formula, symmetry, system, functional, HSE06 energy separation between the deepest anion vacancy level and the nearer band edge [eV]
orthorhombic Ca₃InP₃, "Pnma, No. 62", phosphorus vacancy, the study of a defect in HSE06 (on r2SCAN's structures), 0.19